Simulation summary

r²SCAN + Boltzmann transport with a constant mean free path predicts that IrZr [Cmcm] (r2SCAN structure, axes a < c < b) (remark: this method missed its lab check; a component's sign depends on the scattering that is assumed; so anisotropic that a polycrystal's value can lie far from the mean) has an ordinary Hall coefficient R$_{0}$ at 295 K in a weak field parallel to a (negative for electron-like carriers) of 9.18 ×10⁻¹⁰ m³/C, an ordinary R$_{H}$ (B ∥ b, B → 0, 295 K) of 1.10 ×10⁻¹⁰ m³/C, a R$_{H}$ (ordinary, B → 0, B ∥ c, T = 295 K, negative if electron-like) of 4.15 ×10⁻¹⁰ m³/C and an ordinary R$_{H}$ at 295 K (low-field limit, directional average, negative if electron-like) of 4.81 ×10⁻¹⁰ m³/C.